Calculated properties

GaAl4As4Sb in Imm2, -1.5% biaxial strain in the (001) plane by PBEsol → calculated band-gap energy 0.88 eV
trigonal Hf2NbCr3N6 in P3m1, No. 156 by HSEsol → net spin moment 0.62 μB/atom
monoclinic Co6Ru in C2/m, No. 12, +1% equibiaxial strain in (100) by PBEsol → longest center-to-vertex distance in the Co coordination polyhedron 2.546 Å, perpendicular strain ε⊥ along the (100) normal -0.870 %
WSiO4 in I41md, I41md order by r2SCAN → volume 9.5 Å3/atom
tetragonal Pt4W in I4/m, No. 87 by EAM (force field) → volume 15.7 Å3/atom
RhPdIn2 in P4/mmm, P4/mmm order with 33% unlike pairs by HSE06 (remark: doubtful: it includes the strain energy of another functional's geometry) → energy relative to the Fm-3m ordering -33.26 meV/atom
tetragonal AgY4Mg3 in P4/mmm, No. 123, -1% equibiaxial strain in (110) by r2SCAN → perpendicular strain ε⊥ along the (110) normal 0.529 %
tetragonal GaNi2Pt in I-4m2, No. 119 by r2SCAN → a-axis lattice constant 3.758 Å, lattice constant c 7.073 Å, density ρ 12.71 g cm⁻³, mean nearest-neighbour distance 2.580 Å
tetragonal MnCd4S4Se in I-4, No. 82, spin-polarized, FM by N12 (remark: doubtful: it includes the strain energy of another functional's geometry) → formation energy per atom -0.48 eV/atom
hexagonal Au2Ca in P6/mmm, No. 191 by HSE12s → calculated band-gap energy 0.00 eV
tetragonal Mg2K3F7 in I4/mmm, No. 139 by HLE17 → electron band mass 0.63 m₀
hexagonal AsS2 in P6_3/mmc, No. 194 by rev-vdW-DF2 → D(E) averaged from about 0.2 eV below to about 0.2 eV above EF 0.573 states/eV per atom, energy difference ΔE with respect to the P21 phase 354.4 meV/atom